Computed values

## CuZr2 [C2/m, #12], r²SCAN geometry, b < c < a setting
HSE06 + Boltzmann transport with a constant relaxation time results
remark: the same calculation in r2SCAN missed its lab check on Hall coefficients for a constant mean free path; the mean Hall coefficient's sign depends on the scattering that is assumed
ordinary weak-field Hall coefficient at 295 K (negative if electron-like) (averaged over directions): -2.40 ×10⁻¹⁰ m³/C